When Mn3S2Te [P3m1] is calculated with SevenNet-0 (machine-learned potential) (remark: not the ground state), the lowest q = 0 optical phonon frequency ν_opt (minus sign if imaginary) is 46.48 1/cm.